Calculated properties

scheelite SrWO4 (I41/a), (114) surface by r²SCAN+rVV10 => surface energy per unit area 0.8 J/m²
Rh₂CuGa₄ (No. 166), (0001) surface plane by r2SCAN meta-GGA => surface energy per unit area 1.3 J/m²